When a cadmium-on-silicon substitution (Cd_{Si}) in zinc blende Si₀.₅Ge₀.₅ (No. 216) (an ordered alloy, charge -1, spin 1/2, about Cs symmetry, nucleus: Ge with 4 Si at 2.39 to 2.40 Å, 3.79 Å from the atom with the most spin) is calculated with HSE06 (remark: sensitive to the k-mesh), the N↑ − N↓ in the atom's Voronoi cell is 0.031 electrons, the PAW-sphere s spin population of the atom is 0.002 electrons, the p contribution to the site's PAW-sphere spin magnetisation is 0.018 electrons and the d contribution to the site's PAW-sphere spin magnetisation is 0.001 electrons. When Co interstitial in a-GeO₂ (energetically preferred site of each cell, arithmetic mean over cells) is calculated with r2SCAN (remark: not checked against measurements; a learned potential made the glass), the transition level (+2/0) above E_v is 2.22 eV. We ran r2SCAN molecular dynamics on the recoil ejection of H from the surface of Si(100)-(2×1), with one H on each dimer atom, then modified (added HF: 5.1 per nm²) (kick along the outward normal to the H atom, which has 1 H-Si bond to the surface and is outermost, 1.18 nm² cell at 0 K, one trajectory after a recoil of 4.345 eV) and found that its local magnetic moment in the atomic spheres of the H at 1.93 fs is 0.00 μB, its local magnetic moment in the atomic spheres of the H at 4.25 fs is 0.00 μB, its local magnetic moment in the atomic spheres of the H at 7.39 fs is 0.28 μB, its local magnetic moment in the atomic spheres of the H at 12.28 fs is 0.34 μB and its local magnetic moment in the atomic spheres of the H at 18.38 fs is 0.37 μB. We ran HSE06 + a hydrogenic model with r2SCAN's band mass on an erbium-on-magnesium substitution (Er_{Mg}) in ordered Mg₀.₁₂₅Zn₀.₈₇₅Se (No. 216) (ordered alloy) (remark: the host's gap may be too narrow; this method missed its lab check; 4f levels left out) and found that its donor level (+1/0) above E_v is 2.47 eV and its donor level (+1/0) below E_c is 0.02 eV. We ran HSE06 on a pair made of a magnesium-on-silicon substitution and a tin-on-silicon substitution (Mg_{Si}–Sn_{Si}) in quartz (silicon(IV) oxide) (No. 154) (-1 charge state, S = 1/2, symmetry close to C1) (remark: HSE06, which gave the structure, may spread the hole too far) and found that its N↑ − N↓ summed over all Mg atoms is -0.01 electrons, its N↑ − N↓ summed over all O atoms is 1.01 electrons, its N↑ − N↓ summed over all Si atoms is 0.00 electrons and its N↑ − N↓ summed over all Sn atoms is -0.01 electrons. We ran HSE06 on interstitial H near the interface of amorphous Y2O3 on amorphous SiO2 (1.3 Å into the amorphous SiO2 from interface 1, bonded to 1 O at charge +1, bonded to 1 Si at charge -1, Fermi level at the VBM of amorphous Y2O3, against H2 molecules) (remark: one site in one model; includes a wider rearrangement of the stack; not converged with the cell's size; not checked against measurements) and found that its formation energy of the -1 charge state is 3.27 eV. When gaseous MoS3 (name: molybdenum trisulfide) is calculated with G0W0@ωB97X-D3(BJ)//ωB97X-D3(BJ) (remark: not checked against measurements), the negative of the energy of occupied level 1 relative to vacuum, counted from the highest, degenerate levels grouped is 8.9 eV, the negative of the energy of occupied level 2 relative to vacuum, counted from the highest, degenerate levels grouped is 9.8 eV, the negative of the energy of occupied level 3 relative to vacuum, counted from the highest, degenerate levels grouped is 10.7 eV, the negative of the energy of occupied level 4 relative to vacuum, counted from the highest, degenerate levels grouped is 11.6 eV, the negative of the energy of occupied level 5 relative to vacuum, counted from the highest, degenerate levels grouped is 11.8 eV and the negative of the energy of occupied level 6 relative to vacuum, counted from the highest, degenerate levels grouped is 12.2 eV. We ran r2SCAN on Au-for-Ti substitution in amorphous Ti₃₅Al₁₅N₅₀ (arithmetic mean over sites) (remark: a learned potential made the glass) and found that its Bader partial charge of gold is -0.30 e, its Bader atomic volume of Au is 21.7 Å³, its magnetic moment on Au is 0 μB and its distance from Au to its nearest neighbor is 2.16 Å. We ran harmonic transition-state theory on rev-vdW-DF2 on the reaction Co(CO)3(NO)* → Co(CO)2(NO)* + CO* on Co/Si-terminated CoSi(100) precovered with 3.4 CO per nm² (1.17 nm² cell) (remark: this method missed its lab check on clean surfaces' barriers; an adsorbed state may be short-lived; it may split as it lands; no saddle, as the path falls straight to the products; may be too fast, as any rise to the separated fragments isn't counted; further bonds break past the saddle) and found that its log10 of the forward rate constant in s⁻¹ at 200 °C is 11.9, its log10 of the forward rate constant in s⁻¹ at 300 °C is 12.0 and its log10 of the forward rate constant in s⁻¹ at 400 °C is 12.1. When a free-standing rutile (P42/mnm) TiO₂(110) slab with 6 cation layers (2×1 cell, bare, Al–F codoped (1 Al for Ti, 1 F for O) per 38 Å² cell, dopants in the outermost cation layer) is calculated with r2SCAN on r2SCAN+rVV10 geometries (remark: the same calculation in r2SCAN+rVV10 missed its lab check), the Al segregation energy with respect to the middle of the slab (negative values favor segregation) is -0.112 eV per Al. We ran PBEsol on HSE06 geometries on a pair made of an aluminum-on-hafnium substitution and a vacancy on the oxygen sublattice (Al_{Hf}–V_{O}) in hafnium(IV) oxide (No. 29) (charge 0, spin 1/2, on the O site with 4 Hf at a mean 2.18 Å, about C1 symmetry, nucleus: Hf with 7 O at 2.06 to 2.25 Å, 3.75 Å from the atom with the most spin) (remark: the electron may be partly the host's own) and found that its N↑ − N↓ in the atom's Voronoi cell is 0.006 electrons. We ran rev-vdW-DF2 on Ru on Te's site in free-standing monolayer 2H-MoTe2 (remark: such values missed their lab check) and found that its donor level (+1/0) above E_v is -0.38 eV, its donor level (+1/0) below E_c is 1.49 eV, its ε(+1/0) − E_vac is -5.46 eV, its acceptor level (0/-1) above E_v is 0.85 eV, its acceptor level (0/-1) below E_c is 0.26 eV and its ε(0/-1) − E_vac is -4.23 eV. When CH₂N(ads) → CH₂(ads) + N(ads) on tetragonal MoSi₂(110) (Mo/Si termination) is calculated with optB88-vdW//rev-vdW-DF2 (remark: not checked against measurements), the ΔE_r (each adsorbed species calculated separately) is -0.40 eV. When a pair made of antisite arsenic on the gallium sublattice and a boron-on-gallium substitution (As_{Ga}–B_{Ga}) in zinc blende gallium monoarsenide (charge +1, spin 1/2, about Cs symmetry, nucleus: As with 4 As at 2.49 to 2.65 Å, part of the defect, 2.65 Å from the atom with the most spin) is calculated with PBEsol on HSE06 geometries (remark: the isotropic part lacks core polarization; in a test radical the isotropic part was over 25% off the all-electron value), the Fermi contact hyperfine constant of ⁷⁵As is 2067 MHz and the ⁷⁵As anisotropic HFCC (A∥ − A_iso)/2 is -8.22 MHz. When N on Si's site with added H near the interface of SiO2 on Si0.75Ge0.25(001) strained to Si (2.4 Å into the Si0.75Ge0.25 from interface 1) is calculated with r2SCAN (remark: one site in one model; this method missed its lab check), the equilibrium N-H bond length, charge state 0 is 1.020 Å, the ω_e of the N-H stretch, charge state 0 is 3262 cm-1, the anharmonic ν̃(N–H) stretch, charge state 0 is 2988 cm-1, the harmonic N–D stretching frequency, charge state 0 is 2384 cm-1 and the anharmonic N-D stretching frequency, charge state 0 is 2240 cm-1. When an O atom (bonded to 2 In and 2 Ga; to 1 In and 2 Ga without the defect; 3.20 Å from the defect) at interstitial H (charge +1; as a hydroxyl; nearest metals Zn at 2.4 Å, In at 2.7 Å, In at 2.8 Å, Zn at 2.9 Å and Ga at 3.2 Å) in amorphous multicomponent oxide with In, Ga and Zn cations in a mole ratio of 1:4:1 is calculated with r2SCAN (remark: such values missed their lab check; a learned potential made the glass), the NQCC C_Q for ¹⁷O is 2.55 MHz and the quadrupolar asymmetry parameter η_Q is 0.73. We ran harmonic transition-state theory on RPBE//rev-vdW-DF2 on the reaction Si3H8* + F* → SiH3SiH2SiH2* + HF* on Si-terminated PtSi(011) (axes b < a < c) precovered with 5.1 F per nm² (1.58 nm² cell) and found that its lg(k_rev/s⁻¹) at 300 °C, site-normalised, unit coverages is -1.5. We ran G0W0@ωB97X-D3(BJ)//ωB97X-D3(BJ) on gaseous VO(OMe)3 (name: trimethoxooxovanadium) (remark: not checked against measurements) and found that its negative of the energy of occupied level 7 relative to vacuum, counted from the highest, degenerate levels grouped is 15.5 eV, its negative of the energy of occupied level 8 relative to vacuum, counted from the highest, degenerate levels grouped is 15.6 eV, its negative of the energy of occupied level 9 relative to vacuum, counted from the highest, degenerate levels grouped is 15.8 eV, its negative of the energy of occupied level 10 relative to vacuum, counted from the highest, degenerate levels grouped is 15.9 eV, its negative of the energy of occupied level 11 relative to vacuum, counted from the highest, degenerate levels grouped is 22.1 eV and its negative of the energy of occupied level 12 relative to vacuum, counted from the highest, degenerate levels grouped is 28.1 eV. When an extra Ru atom in amorphous Y2Si2O7 (charge +2, mean over cells) is calculated with HSE06 on r2SCAN geometries (remark: not checked against measurements; a learned potential made the glass; a lower path may be missing), the diffusion barrier for 10 Å of travel starting at the global-minimum site is 2.85 eV. When Sn-doped Pbcn Hf₀.₅Zr₀.₅O₂ (6.25 cat.% Sn) (lattice-matched to the polar phase's (001) plane under 0% biaxial strain, own minimum-energy orientation, cation disorder from a single Hf₁₅Zr₁₅Sn₂O₆₄ SQS) is calculated with PBEsol (remark: not checked against measurements), the energy relative to the polar orthorhombic Pca2_1 film is 77.6 meV per formula unit. When the reaction HCOOH* → HCO* + OH* on Ru(0001) precovered with 1.9 (MeCp) per nm² (1.59 nm² of surface per periodic cell) is calculated with rev-vdW-DF2, the C-O bond length in the transition state (breaking bond) is 1.98 Å, the abs(ν_imag) at the TS, rigid slab is 266 cm-1, the net atomic Bader charges summed over the adsorbate in the transition state is -0.85 e and the ZPE(TS) − ZPE(reactant state) is -0.04 eV. When an O atom (bonded to 3 In and 1 Zn; 3.41 Å from the defect) at an O vacancy with one H 2.0 Å away (charge -1; as H on metal; the missing O was bonded to 1 In and 2 Ga; the metals nearest to the vacant site are In at 1.5 Å, Ga at 2.0 Å, Ga at 2.6 Å, Zn at 3.3 Å and Ga at 3.4 Å) in amorphous In-Ga-Zn oxide (In:Ga:Zn = 2:3:1) is calculated with LAK on r2SCAN geometries (remark: such values missed their lab check; a learned potential made the glass; it may ionize in a larger cell; metals trap two of the electrons, and in HSE06 such forms are almost never as stable as charge +1), the NQCC C_Q for ¹⁷O is 2.12 MHz. When a gold-on-aluminum substitution (Au_{Al}) in wurtzite aluminium nitride (overall spin moment 1 μB when the defect charge is -1, 0 μB when it is -2) is calculated with HSE06 (remark: such values missed their lab check), the E(q = -1, R_eq of q = -2) − E(q = -1, R_eq of q = -1) is 0.65 eV, the Huang–Rhys S of the final charge state -1 after a vertical transition at the geometry of charge state -2 is 21, the effective vibrational energy ħΩ of the charge -1 state along the -1/-2 configuration coordinate is 23 meV, the E(q = -2, R_eq of q = -1) − E(q = -2, R_eq of q = -2) is 0.72 eV, the Huang–Rhys S of the final charge state -2 after a vertical transition at the geometry of charge state -1 is 26 and the effective vibrational energy ħΩ of the charge -2 state along the -1/-2 configuration coordinate is 21 meV. When an H atom (of a hydroxyl; nearest O at 1.012 and 1.62 Å; its O has Ga at 1.91 Å (which has 4 O), Zn at 2.23 Å (5 O), In at 2.30 Å (6 O)) at interstitial H (charge +1; as a hydroxyl; nearest metals Ga at 2.2 Å, Zn at 2.4 Å, Zn at 2.6 Å, Ga at 2.9 Å and In at 2.9 Å) in amorphous multicomponent oxide with In, Ga and Zn cations in a mole ratio of 2:1:3 is calculated with HSE06 on r2SCAN geometries (remark: such values missed their lab check, which had only other elements; a learned potential made the glass), the quadrupolar coupling C_Q(²H) is 0.169 MHz and the quadrupolar asymmetry parameter η_Q is 0.05. We ran TASK on r2SCAN geometries on W-doped Zn₂SnO₄ (P₄₁₂₂) with 3.12% of the Zn sites substituted (7.7×10²⁰ cm⁻³) (periodic supercell, dopant charge state q = 0, site next to 6 O, undoped r2SCAN cell parameters, site point group 2, SOC not included) (remark: not checked against measurements) and found that its Fermi energy measured from the bottom of the conduction band in the dopant-free host with as many added electrons and a uniform neutralizing background is 0.893 eV. We ran HSE06 ΔSCF on r2SCAN geometries on an O atom (neighbours Ga at 1.87 Å (which has 4 O), Zn at 1.91 Å (4 O), Zn at 2.02 Å (5 O); 2.56 Å from the defect) at an O vacancy with one H 2.5 Å away (charge -1; as H on metal; the missing O was bonded to 1 Ga and 3 Zn; the metals nearest to the vacant site are Ga at 1.6 Å, Zn at 1.6 Å, Zn at 1.7 Å, Zn at 2.5 Å and Ga at 3.2 Å) in amorphous gallium zinc oxide with an atomic Ga:Zn ratio of 1:5 (remark: not checked against measurements; a learned potential made the glass; metals trap two of the electrons, and in HSE06 such forms are almost never as stable as charge +1; without the cell's charged background, about 0.2 eV higher per unit of positive charge) and found that its O 1s core-level shift (CLS) from the mean O binding energy in the pristine film is -1.21 eV. We ran optB88-vdW on rev-vdW-DF2 geometries on an ordered monolayer of the carboxylic acid C7H6O2 (R-COOH → RCOO* + ½ H2, R = phenyl) on bare Nb(110) surface (surface density 5.21 molecules per nm², 2 in each cell) (remark: not checked against measurements; a carboxylate has bent over, and binds through its carbon too) and found that its reaction energy per molecule relative to the uncoated surface and gas-phase molecules (negative = favorable) is -3.17 eV. We ran transition-state theory on RPBE on a stepped Ni(100) surface with a single In adatom at a close-packed step (remark: the same calculation in r2SCAN+rVV10 missed its lab check on barriers) and found that its hopping rate per path along the step edge, at its foot, at 25 °C is 1.6e+09 s⁻¹, its hopping rate per path along the step edge, at its foot, at 100 °C is 6.4e+09 s⁻¹, its hopping rate per path along the step edge, at its foot, at 250 °C is 3.2e+10 s⁻¹ and its hopping rate per path along the step edge, at its foot, at 400 °C is 7.9e+10 s⁻¹. When diamond (Fd-3m) with 1.56% of the C atoms replaced by Bi (2.8×10²¹ cm⁻³) (periodic dopants in charge state q = 0, undoped lattice parameters from r2SCAN, w/o SOC) is calculated with HSE06 on r2SCAN geometries (remark: not checked against measurements), the rms electron–impurity matrix element times supercell volume at momentum transfer 0.88 Å⁻¹, 0.00 eV from the band edge is 24 eV Å³. We ran rev-vdW-DF2 on the reaction SiH4* + Cl* → SiH3* + HCl* on Ni-terminated δ-Ni2Si(100) (axes b < a < c) precovered with 5.7 Cl per nm² (1.05 nm² of surface per periodic cell) (remark: the barrier may be too high, as the path starts above the reactants' lowest state) and found that its Si-H bond length in the transition state (breaking bond) is 2.05 Å, its transition-state H–Cl distance for the bond being formed is 1.56 Å, its abs(ν_imag) at the TS, rigid slab is 370 cm-1, its net atomic Bader charges summed over the adsorbate in the transition state is 0.01 e and its ZPE(TS) − ZPE(reactant state) is -0.11 eV. We ran RPBE-D3//r2SCAN+rVV10 on CF₂ on hydroxyl-covered α-Al₂O₃ (1-102) with μ1-OH and bridging OH densities of 4.1 and 4.1 nm⁻², respectively (molecularly adsorbed at 0.82 per nm²) (remark: not checked against measurements; at best metastable, as a reacted form is lower in r2SCAN+rVV10) and found that its adsorbate binding energy E_b (more negative = stronger binding) is -1.36 eV. When an H atom (of a hydroxyl; nearest O at 0.997 and 1.73 Å; its O has Zn at 1.99 Å (which has 4 O), Zn at 2.15 Å (4 O), Zn at 2.18 Å (5 O)) at interstitial H (charge +1; as a hydroxyl; nearest metals Zn at 2.2 Å, Zn at 2.4 Å, Zn at 2.6 Å, Zn at 2.7 Å and In at 2.8 Å) in amorphous indium zinc oxide with an atomic In:Zn ratio of 1:5 is calculated with r2SCAN (remark: such values missed their lab check, which had only other elements; a learned potential made the glass), the quadrupolar coupling C_Q(²H) is 0.204 MHz and the quadrupolar asymmetry parameter η_Q is 0.04.